| crystal | symmetry | method | R(450 nm) [%] | R(550 nm) [%] | R(633 nm) [%] | R(650 nm) [%] |
|---|---|---|---|---|---|---|
| LaPd4Ag | F-43m, #216 | r2SCAN meta-GGA | 56 | 53 | 51 | 52 |
| CrMnIrSi | F-43m, #216 | r2SCAN meta-GGA | 48 | 48 | 46 | 46 |
| Ti6Ga2C | Fm-3m, #225 | r2SCAN meta-GGA | 56 | 48 | 52 | 53 |
| YGaAl2 | Cmcm, #63 | r2SCAN meta-GGA | 58 | 55 | 55 | 54 |
| Ba2Pd6GaAs | R-3m, #166 | r2SCAN meta-GGA | 51 | 49 | 47 | 48 |
| ordered Ba0.5Sr0.5In2 | P-6m2, #187 | r2SCAN meta-GGA | 60 | 65 | 69 | 70 |
| ScTiCuGa | F-43m, #216 | r2SCAN meta-GGA | 43 | 39 | 45 | 47 |
| CaRh3Ge2 | P6/mmm, #191 | r2SCAN meta-GGA | 48 | 65 | 66 | 65 |
| ordered Cr2Ga0.5Al0.5 | P4/mmm, #123 | r2SCAN meta-GGA | 52 | 52 | 49 | 49 |
| ordered AuTe0.5Se0.5 | Cm, #8 | r2SCAN+rVV10 | 49 | 50 | 51 | 51 |
| Sr2PdAu3Al4 | P-4m2, #115 | r2SCAN meta-GGA | 63 | 66 | 65 | 65 |
| CaAu2Ge2 | I4/mmm, #139 | r2SCAN meta-GGA | 53 | 45 | 40 | 40 |
| ordered Mg0.5Zn1.5Zr | P4/mmm, #123 | r2SCAN meta-GGA | 50 | 49 | 51 | 51 |
| LaMg2Al10 | Fmmm, #69 | r2SCAN meta-GGA | 80 | 82 | 82 | 82 |
| LaNiAs | P-6m2, #187 | r2SCAN meta-GGA | 38 | 42 | 45 | 44 |
| Ca2Pd3ZnGa4 | P-4m2, #115 | r2SCAN meta-GGA | 63 | 67 | 77 | 78 |
| Mn2GeC | P63/mmc, #194 | r2SCAN meta-GGA | 50 | 52 | 55 | 55 |
| YNi2RuB | P4/mmm, #123 | r2SCAN meta-GGA | 52 | 56 | 57 | 56 |
| La2Pd4Ge3Si | P-4m2, #115 | r2SCAN meta-GGA | 42 | 47 | 53 | 55 |
| Li3Au3In2 | R3m | r2SCAN meta-GGA | 65 | 67 | 67 | 68 |
| NbMn4Fe | F-43m, #216 | r2SCAN meta-GGA | 60 | 62 | 61 | 62 |
| ScZrPd2 | Fm-3m, #225 | r2SCAN meta-GGA | 24 | 54 | 62 | 63 |
| CaPtZn2 | Cmcm | r2SCAN meta-GGA | 54 | 65 | 68 | 68 |
| La2Ru2I | P63/mmc, #194 | r2SCAN+rVV10 | 48 | 44 | 46 | 47 |